First-principles data

Task: estimate the scalar-relativistic MP2 result for the isolated neutral Au–Pb diatomic system (most stable electronic state found, E = 0 for the dissociated atoms) (remark: not checked against measurements; lacks spin-orbit coupling, which matters here).
Answer: interaction energy (2 Å apart) 1.551 eV, interaction energy (2.2 Å apart) -1.537 eV and interaction energy (2.4 Å apart) -2.566 eV

Task: estimate the scalar-relativistic PBE0 result for the isolated neutral Cs–La diatomic system (most stable electronic state found, E = 0 for the dissociated atoms) (remark: not checked against measurements).
Answer: interaction energy (2.4 Å apart) 2.443 eV, interaction energy (2.6 Å apart) 0.865 eV, interaction energy (2.8 Å apart) 0.121 eV, interaction energy (3 Å apart) -0.236 eV and interaction energy (3.25 Å apart) -0.466 eV

Task: estimate the scalar-relativistic PBE0 result for the isolated neutral Ge–Y diatomic system (most stable electronic state found, E = 0 for the dissociated atoms) (remark: not checked against measurements).
Answer: interaction energy (0.7 Å apart) 605.4 eV, interaction energy (0.8 Å apart) 361.9 eV, interaction energy (0.9 Å apart) 228.6 eV, interaction energy (1 Å apart) 149.1 eV, interaction energy (1.1 Å apart) 98.49 eV and interaction energy (1.2 Å apart) 65.22 eV

Task: estimate the scalar-relativistic PBE0 result for the isolated neutral Ar–Ni diatomic system (most stable electronic state found, E = 0 for the dissociated atoms) (remark: not checked against measurements).
Answer: interaction energy (1.1 Å apart) 40.46 eV, interaction energy (1.2 Å apart) 25.86 eV, interaction energy (1.3 Å apart) 16.34 eV, interaction energy (1.4 Å apart) 10.21 eV, interaction energy (1.5 Å apart) 6.353 eV and interaction energy (1.6 Å apart) 3.996 eV

Q: What does scalar-relativistic r2SCAN give for an isolated pair of neutral Ru and Pt atoms (lowest electronic state found, relative to the separate atoms) (remark: not checked against measurements; lacks spin-orbit coupling, which matters here)?
A: The interaction energy (1.1 Å apart) is 150.9 eV, the interaction energy (1.2 Å apart) is 91.89 eV, the interaction energy (1.3 Å apart) is 55.84 eV, the interaction energy (1.4 Å apart) is 33.46 eV, the interaction energy (1.5 Å apart) is 19.24 eV and the interaction energy (1.6 Å apart) is 10.40 eV.

Q: What does scalar-relativistic PBE0 give for the isolated neutral Ne–Y diatomic system (most stable electronic state found, E = 0 for the dissociated atoms) (remark: not checked against measurements)?
A: The interaction energy (0.2 Å apart) is 7482.7 eV, the interaction energy (0.25 Å apart) is 4698.9 eV, the interaction energy (0.3 Å apart) is 3075.6 eV, the interaction energy (0.35 Å apart) is 2095.0 eV, the interaction energy (0.4 Å apart) is 1483.5 eV and the interaction energy (0.45 Å apart) is 1087.2 eV.

Task: estimate the scalar-relativistic ωB97M-V result for the isolated neutral Hf–Re diatomic system (most stable electronic state found, E = 0 for the dissociated atoms) (remark: not checked against measurements; lacks spin-orbit coupling, which matters here).
Answer: interaction energy (1.8 Å apart) 1.415 eV and interaction energy (2 Å apart) -1.310 eV

Task: estimate the scalar-relativistic ωB97M-V result for an isolated pair of neutral Se and Cs atoms (lowest electronic state found, relative to the separate atoms) (remark: not checked against measurements).
Answer: interaction energy (0.7 Å apart) 919.9 eV, interaction energy (0.8 Å apart) 560.0 eV, interaction energy (0.9 Å apart) 352.4 eV, interaction energy (1 Å apart) 231.5 eV, interaction energy (1.1 Å apart) 156.9 eV and interaction energy (1.2 Å apart) 107.9 eV

Q: What does scalar-relativistic r2SCAN give for the isolated neutral He–Ne diatomic system (most stable electronic state found, E = 0 for the dissociated atoms) (remark: this method missed its lab check on noble gases' repulsion below 80 eV)?
A: The interaction energy (2 Å apart) is 0.132 eV, the interaction energy (2.2 Å apart) is 0.051 eV and the interaction energy (2.4 Å apart) is 0.019 eV.

Q: What does scalar-relativistic Hartree-Fock give for the isolated neutral He–Hg diatomic system (most stable electronic state found, E = 0 for the dissociated atoms) (remark: not checked against measurements)?
A: The interaction energy (0.8 Å apart) is 60.57 eV, the interaction energy (0.9 Å apart) is 39.68 eV, the interaction energy (1 Å apart) is 26.45 eV, the interaction energy (1.1 Å apart) is 17.93 eV, the interaction energy (1.2 Å apart) is 12.38 eV and the interaction energy (1.3 Å apart) is 8.717 eV.

Task: estimate the scalar-relativistic LDA result for the isolated neutral Tc–I diatomic system (most stable electronic state found, E = 0 for the dissociated atoms) (remark: not checked against measurements).
Answer: interaction energy (0.8 Å apart) 635.2 eV, interaction energy (0.9 Å apart) 402.2 eV, interaction energy (1 Å apart) 261.9 eV, interaction energy (1.1 Å apart) 172.0 eV, interaction energy (1.2 Å apart) 112.7 eV and interaction energy (1.3 Å apart) 74.05 eV

Task: estimate the scalar-relativistic PBE0 result for the isolated neutral Xe–La diatomic system (most stable electronic state found, E = 0 for the dissociated atoms) (remark: not checked against measurements).
Answer: interaction energy (0.35 Å apart) 10739.8 eV, interaction energy (0.4 Å apart) 7413.0 eV, interaction energy (0.45 Å apart) 5295.3 eV, interaction energy (0.5 Å apart) 3817.1 eV, interaction energy (0.6 Å apart) 2090.0 eV and interaction energy (0.7 Å apart) 1273.1 eV

Task: estimate the scalar-relativistic LDA result for the isolated neutral Na–Ni diatomic system (most stable electronic state found, E = 0 for the dissociated atoms) (remark: not checked against measurements).
Answer: interaction energy (1 Å apart) 44.58 eV, interaction energy (1.1 Å apart) 26.27 eV, interaction energy (1.2 Å apart) 15.45 eV, interaction energy (1.3 Å apart) 9.065 eV, interaction energy (1.4 Å apart) 5.253 eV and interaction energy (1.5 Å apart) 2.931 eV

Q: What does scalar-relativistic PBE0 give for the isolated neutral Li–K diatomic system (most stable electronic state found, E = 0 for the dissociated atoms) (remark: not checked against measurements)?
A: The interaction energy (0.05 Å apart) is 11631.6 eV, the interaction energy (0.07 Å apart) is 7419.9 eV, the interaction energy (0.1 Å apart) is 4419.9 eV, the interaction energy (0.125 Å apart) is 3124.2 eV, the interaction energy (0.15 Å apart) is 2326.4 eV and the interaction energy (0.2 Å apart) is 1431.7 eV.

Task: estimate the scalar-relativistic CCSD(T) result for the isolated neutral Mn–Rh diatomic system (most stable electronic state found, E = 0 for the dissociated atoms) (remark: not checked against measurements).
Answer: interaction energy (0.3 Å apart) 7366.1 eV, interaction energy (0.35 Å apart) 4940.8 eV, interaction energy (0.4 Å apart) 3443.2 eV, interaction energy (0.45 Å apart) 2463.1 eV, interaction energy (0.5 Å apart) 1809.5 eV and interaction energy (0.6 Å apart) 999.2 eV

Q: What does scalar-relativistic MP2 give for the isolated neutral Li–Nb diatomic system (most stable electronic state found, E = 0 for the dissociated atoms) (remark: not checked against measurements)?
A: The interaction energy (0.1 Å apart) is 8466.6 eV, the interaction energy (0.125 Å apart) is 5850.1 eV, the interaction energy (0.15 Å apart) is 4231.6 eV, the interaction energy (0.2 Å apart) is 2460.2 eV, the interaction energy (0.25 Å apart) is 1593.5 eV and the interaction energy (0.3 Å apart) is 1101.7 eV.

Q: What does scalar-relativistic CCSD(T) give for the isolated neutral Sc–I diatomic system (most stable electronic state found, E = 0 for the dissociated atoms) (remark: not checked against measurements)?
A: The interaction energy (0.7 Å apart) is 632.2 eV, the interaction energy (0.8 Å apart) is 403.2 eV, the interaction energy (0.9 Å apart) is 270.3 eV, the interaction energy (1 Å apart) is 185.4 eV, the interaction energy (1.1 Å apart) is 127.0 eV and the interaction energy (1.2 Å apart) is 86.29 eV.

Task: estimate the scalar-relativistic LDA result for the isolated neutral Cr–Pb diatomic system (most stable electronic state found, E = 0 for the dissociated atoms) (remark: not checked against measurements).
Answer: interaction energy (0.3 Å apart) 10839.4 eV, interaction energy (0.35 Å apart) 7192.0 eV, interaction energy (0.4 Å apart) 4905.6 eV, interaction energy (0.45 Å apart) 3467.0 eV, interaction energy (0.5 Å apart) 2519.7 eV and interaction energy (0.6 Å apart) 1378.7 eV

Q: What does scalar-relativistic r2SCAN give for the isolated neutral He–Y diatomic system (most stable electronic state found, E = 0 for the dissociated atoms) (remark: not checked against measurements)?
A: The interaction energy (0.07 Å apart) is 9327.1 eV, the interaction energy (0.1 Å apart) is 5461.7 eV, the interaction energy (0.125 Å apart) is 3793.1 eV, the interaction energy (0.15 Å apart) is 2751.1 eV, the interaction energy (0.2 Å apart) is 1591.5 eV and the interaction energy (0.25 Å apart) is 1020.1 eV.

Task: estimate the scalar-relativistic PBE0 result for the isolated neutral Na–Nb diatomic system (most stable electronic state found, E = 0 for the dissociated atoms) (remark: not checked against measurements).
Answer: interaction energy (0.5 Å apart) 922.9 eV, interaction energy (0.6 Å apart) 511.3 eV, interaction energy (0.7 Å apart) 296.3 eV, interaction energy (0.8 Å apart) 183.7 eV, interaction energy (0.9 Å apart) 120.9 eV and interaction energy (1 Å apart) 82.57 eV

Task: estimate the scalar-relativistic LDA result for the isolated neutral Cl–Ca diatomic system (most stable electronic state found, E = 0 for the dissociated atoms) (remark: not checked against measurements).
Answer: interaction energy (0.45 Å apart) 1041.8 eV, interaction energy (0.5 Å apart) 786.0 eV, interaction energy (0.6 Å apart) 478.3 eV, interaction energy (0.7 Å apart) 312.0 eV, interaction energy (0.8 Å apart) 201.5 eV and interaction energy (0.9 Å apart) 127.1 eV

Q: What does scalar-relativistic MP2 give for the isolated neutral H–Mo diatomic system (most stable electronic state found, E = 0 for the dissociated atoms) (remark: not checked against measurements)?
A: The interaction energy (0.3 Å apart) is 386.5 eV, the interaction energy (0.35 Å apart) is 278.2 eV, the interaction energy (0.4 Å apart) is 203.6 eV, the interaction energy (0.45 Å apart) is 150.4 eV, the interaction energy (0.5 Å apart) is 111.9 eV and the interaction energy (0.6 Å apart) is 63.31 eV.

Q: What does scalar-relativistic LDA give for an isolated pair of neutral He and Zn atoms (lowest electronic state found, relative to the separate atoms) (remark: not checked against measurements)?
A: The interaction energy (2 Å apart) is 0.451 eV, the interaction energy (2.2 Å apart) is 0.238 eV, the interaction energy (2.4 Å apart) is 0.117 eV, the interaction energy (2.6 Å apart) is 0.050 eV, the interaction energy (2.8 Å apart) is 0.015 eV and the interaction energy (3 Å apart) is -0.001 eV.

Task: estimate the scalar-relativistic CCSD(T) result for the isolated neutral Li–Ge diatomic system (most stable electronic state found, E = 0 for the dissociated atoms) (remark: not checked against measurements).
Answer: interaction energy (0.7 Å apart) 79.12 eV, interaction energy (0.8 Å apart) 48.76 eV, interaction energy (0.9 Å apart) 31.32 eV, interaction energy (1 Å apart) 20.91 eV, interaction energy (1.1 Å apart) 14.37 eV and interaction energy (1.2 Å apart) 10.04 eV